DFT results

r2SCAN on HSE06 geometries run on alpha-GaN, Mn_Ga–F_i, q = +2, S = 1/2, approximate Cs symmetry (remark: may be spin-contaminated) finished: total fluorine spin population = -0.04 electrons, total gallium spin population = 0.05 electrons, total manganese spin population = 1.32 electrons, total nitrogen spin population = -0.34 electrons
PBEsol on HSE06 geometries run on diamond cubic Si, Te_Si–F_i, q = 0, S = 1/2, approximately C_3v symmetry (remark: the cell is far too small for this state; sensitive to the k-mesh) finished: total fluorine spin population = 0.00 electrons, total silicon spin population = 0.97 electrons, total tellurium spin population = 0.03 electrons
DD-PBE0 on HSE06 geometries run on monoclinic ZrO2 (P21/c), N on O's site next to interstitial F, charge -1, spin 1/2, on the O site with 3 Zr at a mean 2.09 Å, about C1 symmetry (remark: this charge is never the stable one) finished: total fluorine spin population = 0.08 electrons, total nitrogen spin population = 0.79 electrons, total oxygen spin population = 0.12 electrons, total zirconium spin population = 0.01 electrons
HSE06 run on Si2N2O (Cmc21), F on O's site next to P on Si's site, charge +1, spin 1/2, about C1 symmetry finished: total fluorine spin population = 0.00 electrons, total nitrogen spin population = 0.38 electrons, total oxygen spin population = 0.06 electrons, total phosphorus spin population = 0.53 electrons, total silicon spin population = 0.03 electrons
DD-PBE0 on HSE06 geometries run on monoclinic HfO2 (P21/c), F on O's site next to In on Hf's site, charge +1, spin 1/2, on the O site with 3 Hf at a mean 2.08 Å, about C1 symmetry finished: total fluorine spin population = 0.00 electrons, total hafnium spin population = -0.03 electrons, total indium spin population = 0.00 electrons, total oxygen spin population = 1.03 electrons
HSE06 run on HfZrO4 (Pc, No. 7), F_O–Sc_Hf, polar orthorhombic, layer-by-layer Hf/Zr ordering on (001), defect charge +1, total spin 1/2, O site (nearest neighbors: 2 Hf + 1 Zr, avg. 2.11 Å), defect point group ≈ C1 (remark: a lower, rearranged state exists) finished: total fluorine spin population = 0.00 electrons, total hafnium spin population = -0.01 electrons, total oxygen spin population = 1.04 electrons, total scandium spin population = -0.01 electrons, total zirconium spin population = -0.03 electrons
HSE06 run on quartz-type GeO2, F_O–Y_Ge, charge state -1, total spin 1/2, approximate point group C1 (remark: this charge is never the stable one) finished: total fluorine spin population = 0.13 electrons, total germanium spin population = 0.49 electrons, total oxygen spin population = 0.34 electrons, total yttrium spin population = 0.04 electrons